With RPBE, we obtain for beryllium at the Σ9 (114)[1-10] symmetric tilt grain boundary in bcc molybdenum (A = 0.84 nm² per solute) (remark: the same calculation in r2SCAN missed its lab check) a minimum segregation energy over all sites, relative to a substitutional site in bulk Mo (negative if bound) of -1.05 eV.
Calculations on Au segregated to the coincidence interface between Mo(001) and TiN(001) (on the highest-compression Mo site, 1 solute per 0.79 nm², 8:9 surface-cell ratio, 45° in-plane rotation, TiN under -0.7% and -0.7% strain) with r2SCAN (remark: not checked against measurements; an idealized interface, with no sites tried inside the TiN) yield a ΔE_seg (bulk Mo substitutional reference, negative = exothermic segregation) of -0.55 eV.